Calculated properties

Q: What does DFT (r2SCAN) give for PtFe<sub>3</sub>B<sub>2</sub>(101) (P-1)?
A: The adsorption energy E<sub>ads</sub> of O at the r2SCAN level is -0.77 eV.

Q: What does DFT (r2SCAN) give for ThSrO<sub>3</sub> (R3c)?
A: The K<sub>0</sub> is 111 GPa.

Q: What does DFT (r2SCAN) give for La<sub>4</sub>KAsTe<sub>4</sub> (R-3m)?
A: The K<sub>0</sub> is 42 GPa.

Task: estimate the DFT (r2SCAN) result for Pd<sub>3</sub>Ta(010) (Pmmn).
Answer: work function 4.78 eV